Calculated properties

rVV10 gives In2Sb2SeSTe4 (P2/m, No. 10) (in the unit cell of Bi2Sb2SeSTe4) a lowest optical phonon at the zone centre (negative if imaginary) of -57.88 cm⁻¹.
HSE12s predicts that V$_{3}$RuN (Pm-3m) has a lowest optical phonon at the zone centre (negative if imaginary) of 82.85 cm⁻¹.
vdW-DF3-opt1 predicts that ScAlN2 (P4/mmm) (at 1.5 GPa) has a volume of 10 Å³/atom.
DFT (PBEsol) gives V$_{2}$Ag$_{3}$ (I4/mmm) a volume of 15 Å³/atom.
hybrid DFT (HSE06) predicts that ordered Mg$_{1.5}$Zn$_{0.5}$GeO$_{4}$ (R-3m) (with the lattice vectors of Mg$_{3}$ZnSi$_{2}$O$_{8}$) has a theoretical band gap of 4.9 eV.
DFT (r2SCAN) gives Sr$_{4}$SbTe$_{2}$Cl (I4/mmm) (under biaxial strain of -2.4% in the (100) plane) a lattice constant c of 13.05 Å, a density of 4.535 g/cm³, a mean distance to the nearest neighbour of 3.217 Å, a shortest distance from Sr to its first shell of neighbours of 3.209 Å, a longest distance from Sr to its first shell of neighbours of 3.323 Å and a strain normal to the (100) plane of 0.651 %.
DFT (PBEsol) predicts that Z phase (TaCrN) (under biaxial strain of +0.5% in the (100) plane) has a volume of 11 Å³/atom.
DFT (r2SCAN) gives Au$_{5}$Ag (P-62m) ([0001], [11-20] shear strain component = +0.75%) (remark: without LO-TO splitting) a top optical phonon of 143 cm-1.